When electron carriers in tetragonal LiSi<sub>2</sub>B (space group No. 137) is calculated with HSE06 with spin–orbit coupling, the absolute Seebeck coefficient S(T = 900 K) at doping level N = 1e+18 cm⁻³ is -764 uV/K, the absolute Seebeck coefficient S(T = 900 K) at doping level N = 1e+19 cm⁻³ is -565 uV/K, the absolute Seebeck coefficient S(T = 900 K) at doping level N = 1e+20 cm⁻³ is -368 uV/K and the absolute Seebeck coefficient S(T = 900 K) at doping level N = 1e+21 cm⁻³ is -174 uV/K.

When AgCuAl2Se4 (space group I-42m) is calculated with r2SCAN, the highest LO frequency of the IR-active modes is 407 1/cm.

We ran r2SCAN on tetragonal SrTiN<sub>2</sub> (space group No. 129) and found that its main Raman peak position is 824 1/cm, its area percentage of the strongest Raman peak is 33, its scattering efficiency of the strongest Raman-active phonon is 2000 ×10⁻⁹ per cm per sr, its total Raman scattering efficiency is 5900 ×10⁻⁹ per cm per sr and its mean ε<sub>∞</sub> is 7.26.

We ran r²SCAN and HSE06 on Ba3CaRu2O9 (space group P63/mmc) and found that its wavenumber of the most intense infrared band is 662 1/cm, its maximum IR mode intensity is 4196 km/mol, its sum of infrared (IR) band intensities is 13151 km/mol and its highest LO frequency of the IR-active modes is 779 1/cm.